Simulation summary

With DFT-HSE06, we obtain for α-zinc pyrovanadate (pressurized to 3 GPa) a theoretical energy band gap of 3.81 eV.
Calculations on C₆H₈Cl₂N₂Ni in P2/c with LDA+U yield a theoretical energy band gap of 2.56 eV.